Calculated properties

When LuNiGa4 [Cmcm, orthorhombic] is calculated with DFT-r2SCAN, the width of the hyperbolic energy window is 0.00 eV, the C* is 1, the L* colour parameter is 83, the color coordinate a* is 0.00, the b* value is 1 and the lowest plasma energy Ep over electric-field directions is 3.68 eV.
When Sr2HgN [P-3m1, trigonal] is calculated with r²SCAN+rVV10, the width of the hyperbolic energy window is 0.75 eV, the C* is 10, the L* colour parameter is 67, the color coordinate a* is 2, the b* value is 10 and the lowest plasma energy Ep over electric-field directions is 2.37 eV.
When Hf2S3 [C2/m, monoclinic] is calculated with DFT-r2SCAN, the width of the hyperbolic energy window is 0.17 eV, the C* is 30, the L* colour parameter is 66, the color coordinate a* is 12, the b* value is 27 and the lowest plasma energy Ep over electric-field directions is 3.39 eV.
We ran DFT-r2SCAN on Mg2IrSn2 [I4_1/amd, tetragonal] and found that its width of the hyperbolic energy window is 0.00 eV, its C* is 2, its L* colour parameter is 72, its color coordinate a* is -2, its b* value is -1 and its lowest plasma energy Ep over electric-field directions is 3.01 eV.
When MgPdSn [Pnma, orthorhombic] is calculated with DFT-r2SCAN, the width of the hyperbolic energy window is 0.00 eV, the C* is 6, the L* colour parameter is 85, the color coordinate a* is 2, the b* value is 6 and the lowest plasma energy Ep over electric-field directions is 4.48 eV.
When Sr2Ca2Pd [P4/mmm] is calculated with DFT-r2SCAN, the width of the hyperbolic energy window is 0.00 eV, the C* is 15, the L* colour parameter is 86, the color coordinate a* is -8, the b* value is 13 and the lowest plasma energy Ep over electric-field directions is 3.16 eV.
When V2Ni [I4/mcm, tetragonal] is calculated with DFT-r2SCAN, the width of the hyperbolic energy window is 0.00 eV, the C* is 1, the L* colour parameter is 82, the color coordinate a* is 1, the b* value is 0.00 and the lowest plasma energy Ep over electric-field directions is 3.05 eV.
We ran DFT-r2SCAN on Ca2MgAl3 [P6_3/mmc, hexagonal] and found that its width of the hyperbolic energy window is 0.00 eV, its C* is 1, its L* colour parameter is 82, its color coordinate a* is 1, its b* value is -1 and its lowest plasma energy Ep over electric-field directions is 3.11 eV.